Calculated properties

gas-phase electron-impact dissociative ionization SnBrI₂ + e⁻ → Br⁺ + SnI₂ + 2e⁻ | CCSD(T)//ωB97X-D3(BJ) (remark: not checked against measurements) | thermochemical threshold Eth(0 K) 13.22 eV